DFT results

Calculations on an O atom (bonded to 1 In, 1 Ga and 1 Zn; to 2 In, 1 Ga and 1 Zn without the defect; 2.78 Å from the defect) at an O vacancy holding one H (charge +1; as H on metal; the missing O was bonded to 1 In, 1 Ga and 1 Zn; nearest metals Zn at 1.8 Å, In at 2.0 Å, Ga at 2.5 Å, Ga at 3.3 Å and In at 3.7 Å) in melt-quenched amorphous InGaZnO4 (quench rate 3 K/ps) with LAK on r2SCAN geometries (remark: such values missed their lab check; a learned potential made the glass) yield a ¹⁷O quadrupole coupling C_Q (eQV_zz/h) of 4.22 MHz.
Calculations on lithium fluoride (LiF) [No. 225] (sheared along [1-10] on (110), cell otherwise free to relax) with r2SCAN meta-GGA (remark: past the first instability in r2SCAN) yield a Li-F bond length (most elongated bond of this type) under a shear strain of 14% of 2.173 Å, a Li-F bond length (most elongated bond of this type) under a shear strain of 17.5% of 2.227 Å, a Li-F bond length (most elongated bond of this type) under a shear strain of 21% of 2.286 Å, a Li-F bond length (most elongated bond of this type) under a shear strain of 24.5% of 2.346 Å, a Li-F bond length (most elongated bond of this type) under a shear strain of 28% of 2.407 Å and a Li-F bond length (most elongated bond of this type) under a shear strain of 31.5% of 2.470 Å.